At the r2SCAN+rVV10 level, the reaction O-H* + [Cu(iPr-amd)]2 → O-Cu2(iPr-amd)* + HiPr-amd (first ligand exchange; iPr-amd = N,N'-diisopropylacetamidinato) on α-cristobalite SiO2(101) with a single-silanol surface concentration of 4.9 × 10¹⁴ cm⁻² (simulation box cross-sectional area: 1.63 nm2) shows a zero-point energy correction to the activation barrier from the adsorbed state of -0.10 eV, a zero-point vibrational energy (ZPVE) correction to the transition state energy with respect to the isolated reactants of -0.10 eV, a ZPE contribution to the adsorption energy of the intact reactant of 0.00 eV and a zero-point energy correction to the reaction energy (separated reactants to separated products) of 0.02 eV. At the rev-vdW-DF2 level, Ru(C6H6)(tmm) adsorbed on Ru(0001) precovered with 10.1 O per nm² (1.59 nm² cell, tmm: trimethylenemethane) shows a Bader charge on the adsorbate (net) of 0.46 e, an adsorption-induced work function change of -1.80 eV and a maximum harmonic vibrational wavenumber of the adsorbate of 3138 cm⁻¹.